Computed values

Task: estimate the rev-vdW-DF2 result for SiH* → H* + Si* on Br-precovered Mo(110) (6.2 Br/nm²) (1.12 nm² surface supercell) (remark: this method missed its lab check on clean surfaces' barriers).
Answer: activation energy (E_a) relative to the adsorbed reactant state 0.46 eV, transition-state energy relative to the separately adsorbed products 0.58 eV and ΔΔE_TS (covered − clean, each vs. gas phase) 0.56 eV

Q: What does optB88-vdW//rev-vdW-DF2 give for the dissociation of adsorbed COOH into adsorbed COH and O on Ru(10-15) (remark: the same calculation in rev-vdW-DF2 missed its lab check)?
A: The activation energy (E_a) relative to the adsorbed reactant state is 1.02 eV.